First-principles data

| formula | symmetry | case | method | result |
|---|---|---|---|---|
| HfTiN | Cmmm | (1 0 0)-oriented surface, 3.5 Å thick | revPBE | near-Fermi-level density of states (DOS, window half-width ≈ 0.2 eV) 0.727 states/eV per atom |
| ordered W0.6Mo0.4 | C2/m | (1 0 0)-oriented surface, 12.8 Å thick | r2SCAN | near-Fermi-level density of states (DOS, window half-width ≈ 0.2 eV) 0.676 states/eV per atom |
| Cu3Sn | P6_3/mmc | (0001)-oriented surface, 4.3 Å thick | WC | near-Fermi-level density of states (DOS, window half-width ≈ 0.2 eV) 0.421 states/eV per atom |
| Co | Fm-3m | (111) surface, 10.0 Å film | PW91 | near-Fermi-level density of states (DOS, window half-width ≈ 0.2 eV) 1.106 states/eV per atom; DOS spin polarization near EF -72.81 %; highest spin magnetic moment among all atomic sites 1.754 μB |
| PtCuAl4 | Cmme | (110) surface, 8.9 Å film | r2SCAN+rVV10 | near-Fermi-level density of states (DOS, window half-width ≈ 0.2 eV) 0.376 states/eV per atom |
| NiSi2 | Fm-3m | (1 1 1)-oriented surface, 18.7 Å thick | PBE | near-Fermi-level density of states (DOS, window half-width ≈ 0.2 eV) 0.313 states/eV per atom |
| Si3C | R3m | (11-20)-oriented surface, 6.6 Å thick | r2SCAN | near-Fermi-level density of states (DOS, window half-width ≈ 0.2 eV) 0.198 states/eV per atom |
| L11 NiCu | - | (10-10)-oriented surface, 5.0 Å thick | PBEsol | near-Fermi-level density of states (DOS, window half-width ≈ 0.2 eV) 1.122 states/eV per atom; highest spin magnetic moment among all atomic sites 0.636 μB |
| CuO | P42/mmc | (101) surface, 7.7 Å film | r2SCAN | near-Fermi-level density of states (DOS, window half-width ≈ 0.2 eV) 0.693 states/eV per atom |
| Ti2CSi | Pmn2_1 | - | PBE | near-Fermi-level density of states (DOS, window half-width ≈ 0.2 eV) 0.393 states/eV per atom |
| dhcp Al | P63/mmc | (0001) surface, 7.1 Å film | PBE | near-Fermi-level density of states (DOS, window half-width ≈ 0.2 eV) 0.386 states/eV per atom |
| CoCu2 | C2/m | (1 1 0)-oriented surface, 7.1 Å thick | r2SCAN | near-Fermi-level density of states (DOS, window half-width ≈ 0.2 eV) 0.526 states/eV per atom; DOS spin polarization near EF -44.08 %; highest spin magnetic moment among all atomic sites 2.037 μB |